Computed values

crystal & symmetry & method & result \\
\hline
intermetallic Sc₄MgNi & F-43m, No. 216 & r2SCAN & density 3.37 g/cm³; formation energy ΔEcp relative to the most competing phases 17 meV atom⁻¹; cohesive energy of the solid 3.91 eV per atom; N(EF) 0.98 per eV per atom \\
CoAs2O6 & P-31m & r²SCAN+U+rVV10 & density 5.72 g/cm³; formation energy ΔEcp relative to the most competing phases -82 meV atom⁻¹ \\
AcAg2Bi2 & P4/nmm & r²SCAN+rVV10 & density 10.21 g/cm³; cohesive energy of the solid 3.44 eV per atom; N(EF) 0.224 per eV per atom \\
intermetallic Zr₂Cu₂Be₁₅ & R-3m, No. 166 & r2SCAN & density 3.97 g/cm³; formation energy ΔEcp relative to the most competing phases 4 meV atom⁻¹; cohesive energy of the solid 4.26 eV per atom; N(EF) 0.21 per eV per atom \\
Zr₃WN₆ (zirconium tungsten nitride) & Ia-3, No. 206 & r2SCAN & density 7.20 g/cm³; formation energy ΔEcp relative to the most competing phases 26 meV atom⁻¹; cohesive energy of the solid 6.76 eV per atom \\
Cr2Ir2C & R-3m & PBEsol & density 14.92 g/cm³; formation energy ΔEcp relative to the most competing phases 9 meV atom⁻¹; N(EF) 0.75 per eV per atom \\
Hf₂(CN₂)N₂ & P-3m1, No. 164 & r2SCAN & density 8.22 g/cm³; formation energy ΔEcp relative to the most competing phases -38 meV atom⁻¹; cohesive energy of the solid 6.96 eV per atom \\
ErGaO3 & P63cm & HSE06 & density 7.89 g/cm³; formation energy ΔEcp relative to the most competing phases 22 meV atom⁻¹ \\